First-principles data

Task: estimate the LAK ΔSCF on r2SCAN geometries result for an O atom (neighbours Ga at 1.81 Å (which has 4 O), Zn at 1.88 Å (4 O), Zn at 1.95 Å (4 O)) in amorphous InGaZnO4 with a low mass density of 5.53 g cm⁻³ (defect-free, quenched sample 6) (remark: not checked against measurements; a learned potential made the glass).
Answer: core-level O 1s binding-energy shift (relative to its element's mean in the defect-free film) -0.39 eV